DFT results

MgZn4STe4 in I-4; HLE16; orientationally averaged effective hole mass (harmonic average): 0.472 m₀
PdPtS4Cl4 in P-1; rVV10; polycrystalline shear modulus in the Voigt-Reuss-Hill approximation: 19.06 GPa; polycrystalline Young's modulus (Hill): 48.73 GPa; highest Gamma-point phonon wavenumber of the calculated cell: 418.7 cm⁻¹; ΔH_mix relative to PtS2Cl2 (C2/m) and PdS2Cl2 (C2/m): -0.080 meV per atom; Poisson's ratio (Hill): 0.279
Zn2Si2P2SbAs in C2; LDA; average volume per atom: 20.8 Å^3/atom
In2Sb2TeSe5 in Pm; HSE06+D3(BJ); ΔE_f: -0.40 eV/atom
TiGa2Al3 in P-4m2; LDA; mean density of states in a window of roughly ±0.2 eV centred on E_F: 0.401 states/eV per atom
ordered Mg0.5Zn0.5O in I4_1/amd, external pressure of 5 GPa; PBEsol; lowest optical-branch frequency at the BZ center (negative for an imaginary mode): 161.1 cm⁻¹; average lattice thermal conductivity at room temperature: 18.48 W/(m K); lattice thermal conductivity perpendicular to the c axis at room temperature: 19.05 W/(m K); κ_L,c(300 K): 17.34 W/(m K); κ_l,avg (300 K, no isotope scattering): 18.77 W/(m K)
intermetallic NiCuIn in F-43m, cell parameters taken from NiAuIn; WC; mean density of states in a window of roughly ±0.2 eV centred on E_F: 0.555 states/eV per atom; average v_F: 6.720 10⁵ m/s; maximum local spin moment: 0.000 Bohr magnetons
intermetallic MgZrZnSn in Pmmm; HSE06; calculated band-gap energy: 0.00 eV
Sr2AuSb in P4/mmm; GAM; ΔE_f: -0.57 eV/atom
GaAl4P5 in Imm2, on the lattice of GaAl4As5; DD-r2SCANH; calculated direct band gap: 2.744 eV
CaPr2S3 (calcium praseodymium sulfide) in P-3m1, cell parameters taken from CaLu2S3; PBEsol; magnetic moment: 0.75 μB per atom
intermetallic MgHg3Ir2Cu6 in R3m; BEEF-vdW; average volume per atom: 16.0 Å^3/atom